DFT results

With MACE-MPA-0 (machine-learned potential), we obtain for B6 Y1 Zr2 (P6/mmm) a formation energy of -0.85 eV/atom. Calculations on Mn2 Os1 Si1 (Pmmm) (ε_biax = +2.4% in the (100) plane) with r²SCAN (remark: doubtful: the run may have ended in a false, metastable or unconverged electronic or spin state) yield a volume of 13.3 Å³/atom. Calculations on C1 N3 Nb2 W2 (Pmm2) with PET-OMAD-S (machine-learned potential) yield a lowest optical phonon at the zone centre (negative if imaginary) of 104.8 cm⁻¹. With HISS+SOC, we obtain for O2 Po1 (Fm-3m) (+3% biaxial strain parallel to (001), zero out-of-plane strain) a calculated smallest direct gap of 3.748 eV, an energy relative to the unstrained cell of 34.48 meV/atom and a mean in-plane stress, positive in tension of 13.08 GPa.